{"formula": "AlHf4N3", "sg": "P63/mmc", "xc": "DFT-r2SCAN", "density [g/cm³]": 11.94, "cohesive energy [eV/atom]": 6.97, "states at Fermi level [per eV per atom]": 0.231}
{"formula": "CaNb4O11", "sg": "P6322, No. 182", "xc": "DFT-r2SCAN", "density [g/cm³]": 4.72, "energy above competing phases [meV/atom]": 2, "cohesive energy [eV/atom]": 6.71}